{"compound": "tin fluoride (Sn3F8)", "space_group": "P21/c, No. 14", "system": "arsenic atom occupying a tin lattice site (6-fold site), on 1 of 12 sublattice sites", "method": "HSE06", "remark": "doubtful: differences from other cells or methods may come from unequal k-meshes, smearings or other settings", "maximum site-projected spin moment [μ_B]": 0.454}
{"compound": "huntite-type Fe3LaB4O12", "method": "PBEsol+SOC", "remark": "not the ground state", "maximum site-projected spin moment [μ_B]": 4.054, "largest absolute orbital contribution to an atom's magnetic moment [μ_B]": 0.019}